rev-vdW-DF2 predicts that HBr on a tetragonal MoSi$_{2}$(110) surface terminated by both Mo and Si atoms has a shortest Br–Mo bond length between adsorbate and surface of 2.76 angstrom and an intra-adsorbate Br–H bond length of 1.46 angstrom.